formula	symmetry	system	method	remark	result
Si3GeO8	C2	-	PBEsol	doubtful	average Ge-site bond length (4 nearest neighbors) 1.742 Å
TiSnS3Te	P3m1	+0.5% biaxial strain in the (0001) plane	LDA	doubtful	DOS within ~0.2 eV of E_F 0.194 states/eV per atom
In2AlP3	I-4m2	on the lattice of In2AlAs3	GLLB-SC	-	orientationally averaged effective hole mass (harmonic average) 0.190 m0
Na2LiAlH6	Fm-3m	+2% uniaxial strain along [110], other dimensions held	PBEsol	-	calculated E_g 2.42 eV
K5NaSe3	P-62m	on the lattice of Rb5NaSe3	r²SCAN	-	average nearest-neighbour interatomic distance 3.141 Å; mean distance between the K site and its first-shell neighbors 3.524 Å
HgSe	Fm-3m	on the lattice of PbSe	LDA	-	DOS within ~0.2 eV of E_F 0.701 states/eV per atom; ⟨v_F⟩ 5.163 10⁵ m/s; elastic modulus C12 18.97 GPa; elastic modulus C44 15.83 GPa
K3TaO8	I-42m	-	PBEsol	doubtful	orientationally averaged effective hole mass (harmonic average) 3.705 m0
NiAl2	P-3m1	-2.4% uniaxial strain along [0001], other dimensions held	r²SCAN	-	DOS within ~0.2 eV of E_F 0.375 states/eV per atom